* cubic Cu in Fm-3m, #225, substitutional In on the Cu site at the (111) extrinsic stacking fault: r²SCAN (remark: this method missed its lab check) change in the fault energy per 1% of sites (estimated for a dilute random solution) -5.3 mJ/m²
* Al in Fm-3m, In on Al's site at the intrinsic stacking fault on (111): r²SCAN (VASP) (remark: this method missed its lab check) change in the fault energy per 1% of sites (estimated for a dilute random solution) -1.8 mJ/m²
* cubic Ru in Fm-3m, #225, Mo_Ru at the (111) intrinsic stacking fault: r²SCAN (VASP) (remark: this method missed its lab check) change in the fault energy per 1% of sites (estimated for a dilute random solution) -4.7 mJ/m²
* Ir in Fm-3m, Rh on Ir's site at the intrinsic stacking fault on (111): r²SCAN (remark: this method missed its lab check) change in the fault energy per 1% of sites (estimated for a dilute random solution) -2.5 mJ/m²